With DD-r²SCANH, we obtain for Cs₂NaCoC₆N₆ (space group Fm3̄m, cubic) (biaxial ε_∥ = +2.4%, (001) plane) a calculated direct band gap of 9.980 eV.
With GGA-PBEsol, we obtain for Cr₂B (space group I4/mcm, tetragonal) (biaxial ε_∥ = +1%, (001) plane) a DOS within ~0.2 eV of E_F of 0.903 states/eV per atom, a strain energy of 3.388 meV per atom and a ⟨σ_∥⟩ (tension positive) of 5.557 GPa.